Simulation summary

compound, space group, system, theory, volume [Å³/atom]
cubic MnNi7, Fm-3m, -, MEAM (force field), 11.1
tetragonal TiTa7, P4/mmm, uniaxial [001] strain of +1%, EAM (force field), 18.0
tetragonal ordered GaAs0.25Sb0.75, I-42m, -, optB88-vdW, 28.2
trigonal ordered Ga0.5Al1.5BN3, P3m1, at 2.5 GPa, PET-OMat-S (machine-learned potential), 9.2
cubic BaPb3, Pm-3m, -, mBEEF, 33.0
orthorhombic ordered Hf0.5Ti0.5O2, Cmmm, -, DFT (r2SCAN), 11.4
hexagonal CaAu5, P6/mmm, -, PET-OMat-S (machine-learned potential), 21.2
tetragonal ordered NbCoSi0.5Ge0.5, P-4m2, uniaxial [001] strain of -2.4%, hybrid DFT (HSE06), 14.5